According to PBEsol, Ga5NiPdSr (No. 44) has a wavenumber of the lowest-lying optical phonon at the Brillouin zone centre (negative if imaginary) of 54.72 cm-1.
At the PBEsol level, Ca2TeCl2 (No. 164) shows a wavenumber of the lowest-lying optical phonon at the Brillouin zone centre (negative if imaginary) of 109.2 cm-1.
At the PET-MAD-S 1.6 (machine-learned potential) level, SnGeSeTe (No. 160) (remark: doubtful: it relaxed to a cell whose proportions differ from the given one's by over 8%) shows a wavenumber of the lowest-lying optical phonon at the Brillouin zone centre (negative if imaginary) of 51.79 cm-1.
At the PBEsol level, BiSnCuCo (No. 156) shows a wavenumber of the lowest-lying optical phonon at the Brillouin zone centre (negative if imaginary) of 115.4 cm-1.
According to PBEsol, Pd5Mo (No. 189) has a wavenumber of the lowest-lying optical phonon at the Brillouin zone centre (negative if imaginary) of 111.1 cm-1.
At the PET-MAD-S 1.6 (machine-learned potential) level, RbCsBr2F2 (No. 107) shows a wavenumber of the lowest-lying optical phonon at the Brillouin zone centre (negative if imaginary) of 38.44 cm-1.
According to PET-OMat-S (machine-learned potential), SnGe4Si (No. 119) has a wavenumber of the lowest-lying optical phonon at the Brillouin zone centre (negative if imaginary) of 56.02 cm-1.
At the PET-OMat-S (machine-learned potential) level, Fe2NiAs (I-4) shows a wavenumber of the lowest-lying optical phonon at the Brillouin zone centre (negative if imaginary) of 55.29 cm-1.
At the PBEsol level, Zn2Pd2Ca (No. 139) shows a wavenumber of the lowest-lying optical phonon at the Brillouin zone centre (negative if imaginary) of 50.01 cm-1.
At the MACE-MPA-0 (machine-learned potential) level, Ga3PtRu2 (No. 65) shows a wavenumber of the lowest-lying optical phonon at the Brillouin zone centre (negative if imaginary) of 85.94 cm-1.
According to PET-OMat-S (machine-learned potential), YLa2Sb2 (No. 127) has a wavenumber of the lowest-lying optical phonon at the Brillouin zone centre (negative if imaginary) of 65.44 cm-1.
According to EAM (force field), NiPdPtCo (No. 119) has a wavenumber of the lowest-lying optical phonon at the Brillouin zone centre (negative if imaginary) of 114.1 cm-1.
At the PET-OMat-S (machine-learned potential) level, Fe2Rh2Pt5 (Fmmm) shows a wavenumber of the lowest-lying optical phonon at the Brillouin zone centre (negative if imaginary) of 89.27 cm-1.
At the MACE-MPA-0 (machine-learned potential) level, CoV8 (No. 139) shows a wavenumber of the lowest-lying optical phonon at the Brillouin zone centre (negative if imaginary) of 129.0 cm-1.
According to MACE-MPA-0 (machine-learned potential), ZnCuRh2Sc4 (No. 166) has a wavenumber of the lowest-lying optical phonon at the Brillouin zone centre (negative if imaginary) of 67.19 cm-1.
According to SevenNet-l3i5+D3(BJ) (machine-learned potential), HfP2O6F2 (No. 164) has a wavenumber of the lowest-lying optical phonon at the Brillouin zone centre (negative if imaginary) of 45.12 cm-1.